Computed values

Ta4AlSi (No. 124), Mo_Ta center, 1 in 16
functional: HSE06
density of states within about 0.4 eV of the Fermi level: 0.452 states/eV per atom

Hf2SnSe6, neutral Hf_Sn center in a sheet, 36-atom cell
functional: HSEsol
electron affinity: 5.49 eV

BaNi2SnSb (No. 129), Mg_Sn center, 25% Mg
functional: HSE12
density of states within about 0.4 eV of the Fermi level: 0.449 states/eV per atom

Sn2Pt2S3Se5 (No. 156)
functional: mTASK
density of states within about 0.4 eV of the Fermi level: 0.108 states/eV per atom

Tl2MnSiSe4(100) (No. 121), 7.9 Å film
functional: r2SCAN
remark: not the ground state
largest spin moment on one atom: 4.449 μB

K2N2Cl (C2/m)
functional: PET-MAD-S 1.6 (machine-learned potential)
shear modulus (Hill average): 10.62 GPa
Young's modulus (Hill average): 26.75 GPa
Poisson's ratio (Hill average): 0.260
longitudinal speed of sound in a polycrystal: 4.058 km/s
transverse speed of sound in a polycrystal: 2.312 km/s
elastic Debye temperature: 266.4 K

Zr2MoB6(10-10) (No. 191), 9.3 Å film
functional: HSE06
density of states within about 0.2 eV of the Fermi level: 0.165 states/eV per atom

Hf2TaSi2(100) (No. 127), 16.9 Å film
functional: r2SCAN
work function: 3.98 eV

Mg4AgIn5 (P4/mmm), neutral In vacancy (site 3 of 3), 40-atom cell, from the pure elements
functional: r2SCAN+D3(BJ)-ATM
remark: doubtful: it includes the strain energy of another functional's geometry
formation energy: 1.18 eV

RbHS (R3m)
functional: PBEsol
formation energy: -0.79 eV/atom
experiment: RbHS (R-3m): formation enthalpy -62.4 kcal/mol (298 K)

Ba3MnSb2O6(10-10) (No. 164), 15.0 Å film
functional: HSE06
work function: 2.86 eV

Ti3MoC3 (No. 63)
functional: PBEsol
density of states within about 0.4 eV of the Fermi level: 0.390 states/eV per atom
shear modulus (Hill average): 151.4 GPa
Young's modulus (Hill average): 377.6 GPa
Poisson's ratio (Hill average): 0.247
longitudinal speed of sound in a polycrystal: 8.711 km/s
transverse speed of sound in a polycrystal: 5.048 km/s

Ti3Cr2N5(001) (No. 71), 7.3 Å film
functional: MS-PBEl
density of states within about 0.2 eV of the Fermi level: 0.425 states/eV per atom
spin polarisation near the Fermi level: 7.33 %
largest spin moment on one atom: 2.516 μB

SrMgPt2Sn (No. 119), neutral Mg_Pt center, 25-atom cell
functional: r2SCAN
density of states within about 0.4 eV of the Fermi level: 0.452 states/eV per atom

Cu2SnS3 (Imm2), (010) surface, 5.7 Å film
functional: PBEsol
theoretical smallest direct gap: 0.590 eV

Nb6VPt (No. 139), neutral Vac_V center, 32-atom cell
functional: r2SCAN
density of states within about 0.4 eV of the Fermi level: 0.928 states/eV per atom